Calculated properties

reaction Ni(EtCp)2* → Ni(cyclo[C(CHCH3)CHCHCHCH])(EtCp)* + H* on Ni/Si-terminated NiSi(111) precovered with 3.9 CH3 per nm², simulation cell of 1.54 nm² in the surface plane by r2SCAN+rVV10//rev-vdW-DF2 (remark: the same calculation in rev-vdW-DF2 missed its lab check on clean surfaces' barriers; any barrier to entering the layer is left out) → transition-state energy relative to the gas-phase reactant -0.37 eV